r²SCAN run on interstitial H near the interface of Al2O3 on cation-terminated In0.5Ga0.5As(001), 0.4 Å into the amorphous Al2O3 from interface 1, the upper cation-terminated (001) face of In0.5Ga0.5As against Al2O3, bonded to 1 O at charge +1, bonded to 1 In at charge -1 (remark: one site in one model; one charge is only metastable; the H stays a proton, with its electrons on the stack's own atoms; a charge may be bound only by the small cell; the same calculation in HSE06 missed its lab check) finished: +1/0 trap level above the In0.5Ga0.5As valence band edge = 1.15 eV